Computed values

crystal & case & theory & remark & result \\
\hline
β-Si3N4(0001) (6.0 NH2/nm², 6.0 NH/nm²) & surface N atom (bonded to H and Si, and to Hf of the adsorbate; accepting an H bond from N; 0.1 Å above the adsorbate-free surface's top heavy atom) beside the adsorbed product of the step N-Hf(NEtMe)3* + NH3 → N-Hf(NH2)(NEtMe)2* + HNEtMe (earlier: Hf(NEtMe)4 binds at N-H and loses NEtMe as HNEtMe), areal coverage of 0.67 per square nanometer & r2SCAN+rVV10 & the product may have lower forms & r(N-H) 1.01 Å; r(N-Si) 1.70 Å; nitrogen–hafnium bond distance to the adsorbate 2.12 Å; H-to-acceptor distance in the hydrogen bond received from nitrogen 2.24 Å \\
AlN (10-10) face with all top aluminum sites singly occupied by NH2 and all top nitrogen sites singly occupied by hydrogen & surface N atom (bonded to H and Al, and to Hf of the adsorbate; accepting an H bond from N; level with the adsorbate-free surface's top heavy atom) beside the adsorbed product of the step N-H* + Hf(NMe2)4 → N-Hf(NMe2)3* + HNMe2, areal coverage of 1.08 per square nanometer & r2SCAN+rVV10 & the product may have lower forms & r(N-H) 1.02 Å; r(N-Al) 1.81 Å; nitrogen–hafnium bond distance to the adsorbate 2.09 Å; H-to-acceptor distance in the hydrogen bond received from nitrogen 2.28 Å \\
hydroxylated monoclinic ZrO2(-111), with 4.5 bridging OH per nm² & N atom (in C6H6N; bonded to H and C, and to Zr of the surface) of the adsorbed product of the step OH* + aniline → NHPh* + H2O, coverage 0.75 per nm² & r2SCAN+rVV10 & the product may have lower forms & r(N-H) 1.02 Å; r(N-C) 1.38 Å; N–Zr(surf) bond length 2.17 Å; height relative to the topmost heavy atom of the surface before adsorption 0.5 Å \\
Mo(110) slab with a p(2×1) array of O adatoms in threefold-coordinated hollows (½ monolayer) & N atom (in H3N2; bonded to H and N, and to 2 Mo of the surface) of the adsorbed product of the step N2H4 → NHNH2* + H* (N2H4 dissociates at a bond to H), areal coverage of 0.89 per square nanometer & r2SCAN+rVV10 & the product may have lower forms & r(N-H) 1.02 Å; N–N bond length 1.43 Å; closest N–Mo contact distance to the surface 2.12 Å; d_max(N–Mo_surf) 2.16 Å; height relative to the topmost heavy atom of the surface before adsorption 0.6 Å \\